Simulation summary

Co-Pt-Ni compound Co3PtNi2 in #12 by DFT (PBEsol) => density of states within about 0.2 eV of the Fermi level 1.093 states/eV per atom, spin polarisation near the Fermi level -70.26 %, shear modulus (Hill average) 115.6 GPa, Young's modulus (Hill average) 299.2 GPa, largest spin moment on one atom 1.791 μB, Poisson's ratio (Hill average) 0.294
yttrium manganese gallium carbide YMn2Ga2C in #123, neutral manganese monovacancy, 24-atom supercell by DFT (r2SCAN) => density of states within about 0.4 eV of the Fermi level 0.472 states/eV per atom, spin polarisation near the Fermi level 9.86 %, net spin moment of the cell 17.46 μB, largest spin moment on one atom 2.985 μB